Calculated properties

Q: What does r2SCAN give for Ag1 C2 Mg1 O6 [P1̄, triclinic]?
A: The B/G ratio is 2.12, the vl is 6.14 km s⁻¹, the shear wave velocity is 3.31 km s⁻¹, the average elastic wave velocity vm is 3.69 km s⁻¹, the Debye temperature is 504 K and the κ_min is 1.5 W m-1 K-1.

Q: What does r2SCAN give for YRh4In3 [R-3m] (remark: metallic, and in good metals electrons carry most of the heat)?
A: The B/G ratio is 2.81, the vl is 4.72 km s⁻¹, the shear wave velocity is 2.32 km s⁻¹, the average elastic wave velocity vm is 2.60 km s⁻¹, the Debye temperature is 300 K and the κ_min is 0.78 W m-1 K-1.